Calculated properties

HfNiAs in Pnma; PBE; volume per atom 15.3 Å3/atom
CaIrN in P4/mmm; r2SCAN+rVV10; volume per atom 16.2 Å3/atom